Calculated properties

With r²SCAN+rVV10, we obtain for the reaction SiH2Cl* + H* → SiH2* + HCl(g) (elimination from an adsorbed fragment; the group's Cl leaves with the other site's H, and its Si atom bonds to that site) at an atom of a step's edge and a top atom bonded to it (Si-SiH2Cl and C-H) on otherwise H-terminated 4H-SiC(000-1) with bilayer steps (slab model with a 2.62 nm² lateral cell) a bond distance of the new Si-C bond in the product state of 1.89 angstrom.